DFT results

| formula | space group | case | theory | theoretical band gap [eV] |
|---|---|---|---|---|
| barium strontium iron oxide BaSr2FeO5 | - | (010)-cut slab, approximately 12 Å thick, indexed in the ordered unit cell, with Se on the outermost O sites | DFT (r2SCAN) | 0.0 |
| strontium silver vanadium telluride SrAgVTe3 | #11 | (100) slab, film thickness 7.6 Å | HISS | 1.2 |
| Y6GeTe3Se2 | #12 | - | HSE12s | 0.0 |
| Rh-Ni-Pt compound RhNiPt3 | #8 | - | DFT (PBEsol) | 0.0 |
| NbCuAl | I4mm | (100) surface, 8.6 Å film | hybrid DFT (HSE06) | 0.0 |
| (100)-oriented Zr3SiO surface | #63 | film thickness 7.0 Å | hybrid DFT (HSE06) | 0.0 |
| CmPd3 | - | (111)-cut slab, ~7 Å thick, outermost Cm replaced by Pb | hybrid DFT (HSE06) | 0.0 |
| lanthanum iron cobalt oxide La2FeCoO6 | #148 | (11-20) slab, film thickness 10.9 Å | HSE12 | 3.1 |
| SnSb3Te6 | Cm | - | HSE06+D3(BJ) | 0.0 |
| W-Ir-Zn compound W4Ir5Zn | #123 | (101) slab, film thickness 11.0 Å | hybrid DFT (HSE06) | 0.0 |
| (100)-oriented NaK2SbO4 surface | #82 | film thickness 6.1 Å | hybrid DFT (HSE06) | 4.5 |
| Ag3SiTe4 | I-42m | - | r2SCAN+D3(BJ)-ATM | 0.0 |
| Au-Sn-Bi compound AuSnBi | #156 | (11-20) slab, film thickness 4.2 Å | DFT (r2SCAN) | 0.0 |
| Sc4NS | C2/m | (010) surface, 6.7 Å film | hybrid DFT (HSE06) | 0.0 |
| Bi2O2Se | C2/c | (001) surface, 8.6 Å film | DFT (PBEsol) | 1.9 |
| MgCdHg2Te4 | R3m | (11-20) surface, 4.6 Å film | DFT (r2SCAN) | 2.1 |
| tantalum molybdenum arsenide TaMoAs2 | #164 | (10-10) slab, film thickness 11.5 Å | HISS+SOC | 0.0 |
| ordered Sn0.75Si0.25O2 | #21 | - | hybrid DFT (HSE06) | 3.5 |
| Hf10Ga6C | P-31m | (10-11) surface, 8.7 Å film | hybrid DFT (HSE06) | 0.0 |
| ordered Hf2.5Zr0.5O | #5 | - | SG4 | 0.0 |
| InSiTe3 | #162 | 2D slab, 1-layer-thick film | r2SCAN+D3(BJ) | 1.1 |
| W-Co-Pt compound WCoPt2 | #139 | - | HSE03 | 0.0 |
| Ti-Ir-Zn-Ga compound TiIrZnGa | #216 | - | hybrid DFT (HSE06) | 0.7 |
| (100)-oriented Ir2CaSiGe surface | #107 | film thickness 6.2 Å | v2-sregTM | 0.0 |